Computed values

Formula	System	Method	Remark	ZPE correction to the TS energy (relative to the gas-phase molecule and the empty glass) [eV]
a-Nb$_{2}$O$_{5}$	reaction Nb-O + NH3 → Nb-NH2 + H-O of one molecule with one Nb-O bond, one representative bond, d(Nb–O) = 2.01 Å, forming ∠Nb–O–Nb = 105° and 124°, attacked Nb bound to 5 O, leaving O to 3 Nb	r2SCAN+rVV10	a learned potential made the glass; other bonds change too; rough, as the saddle's unstable mode wasn't resolved	0.14